Calculated properties

intermetallic Ta5Mo2 (R-3m, No. 166) was studied in r2SCAN, where its average volume per atom equals 17.2 Å3/atom. Within rVV10, AsClSe (P3m1, No. 156) is found to have an average volume per atom of 24.6 Å3/atom. Within PBEsol, intermetallic EuMg2Ag (Cmcm, No. 63) is found to have an average volume per atom of 24.5 Å3/atom. intermetallic TaAu3 (I4/mmm, No. 139) was studied in r2SCAN, where its average volume per atom equals 17.2 Å3/atom.